Simulation summary

With hybrid DFT (HSE06), we obtain for Li4 O4 Sn1 in Cmcm a theoretical least direct gap of 4.50 eV, a theoretical band gap with spin-orbit coupling of 4.50 eV and a theoretical least direct gap with spin-orbit coupling of 4.50 eV.